Simulation summary

r2SCAN+rVV10 run on aminated m-HfO2(001) (3.8 μ-NH2 nm⁻², 3.8 μ-OH nm⁻²), F atom (bonded to Si; accepting an H bond from N) of intact adsorbed SiF4, at a coverage of 0.95/nm² (remark: the surface is metastable, as it has a lower form) finished: r(F-Si) = 1.59 angstrom, d(H···A) of the H-bond accepted from N = 1.96 angstrom, height above the topmost non-hydrogen atom of the adsorbate-free surface = 2.1 angstrom